Compound, System, Functional, Remark, "Ta 4f BE shift vs. TaF5(g) (solid from EF, gas from E_vac) [eV]", Ta 4f CLS vs. the average BE in the defect-free electrode interior [eV]
amorphous HfO2 film with TaN(001) top and bottom electrodes and 4.8 × 10¹⁴ cm⁻² of extra oxygen, Ta atom (bonded to 5 N at 2.17 to 2.27 Å and 1 Ta at 2.85 Å; 2.1 Å from the defect's centre; 4.5 Å into the electrode from the electrode's other outer plane) at an N vacancy (4.4 Å into the electrode from the electrode's outer plane) in a stack, LAK ΔSCF on r2SCAN geometries, "atoms' shifts narrowly missed their lab check; one small model of the interface; the stack has a lower, rebuilt form", -12.08, -0.30